compound, case, functional, remark, forward reaction barrier [eV], reverse activation energy [eV], energy of reaction (final minus initial state) [eV]
"near-interface V_O for SiO2 on polar 4H-SiC faces, model 3", "5.6 Å into the amorphous SiO2 from interface 1, the Si face, (0001), of 4H-SiC against SiO2, total charge 0, reaction: Si-Si + H2 → Si-H + H-Si", HISS, one path at one site in one model; may include a change elsewhere in the stack; not checked against measurements, 1.95, 3.73, -1.78